r²SCAN+SOC predicts that the (10-10) surface of MgScGa in P63/mmc (12.3 Å film) (remark: doubtful) has a density of states within about 0.2 eV of the Fermi level of 0.784 states/eV per atom.
SOGGA predicts that the (110) cubic MnRuNiAl surface in F-43m, no. 216 (t_film = 8.2 Å) (remark: doubtful: it includes the strain energy of another functional's geometry) has a surface energy of 2.48 J/m2.
WC gives hexagonal LaZrNi4Ga2 in P-6m2, no. 187 (remark: doubtful: it includes the strain energy of another functional's geometry) an energy of formation of -0.50 eV/atom.
HSE12 gives the (11-20) hexagonal Ti4SnBiN2 surface in P-6m2, no. 187 (t_film = 6.4 Å) a density of states within about 0.2 eV of the Fermi level of 0.391 states/eV per atom.